First-principles data

RbLuHfO4 (Pnma) by HSEsol -> theoretical Eg 5.47 eV
Fe3VO6 (C2/m) by r2SCAN+U -> saturation magnetisation μ_0M_s 0.21 T, E(lowest non-FM order) − E(FM) -142.2 meV per magnetic atom
Co2WCl7 (Pm) by r2SCAN+U -> ΔEf -1.05 eV atom⁻¹
BaMg2P2 (P-3m1) by r2SCAN -> net magnetic moment μ 0.00 μB per atom
cubic CaZrF6 (Fm-3m) by PBE -> crystal density 2.56 g cm⁻³, energy relative to competing phases -51 meV/atom, cohesion energy 5.74 eV atom⁻¹
GaGeBr5 (P-1) by r2SCAN+D4 -> crystal lattice energy 193.2 kJ mol⁻¹
MnZn2As2 (P-3m1) by PBE -> largest site-resolved magnetic moment 4.15 Bohr magnetons, saturation magnetisation μ_0M_s 0.00 T, abs((N_↑ − N_↓)/(N_↑ + N_↓)) at EF 0.0 %, E(lowest non-FM order) − E(FM) -60 meV per magnetic atom
Nd5Fe2O12 (C2) by r2SCAN+U -> volume per atom 14.1 Å³ per atom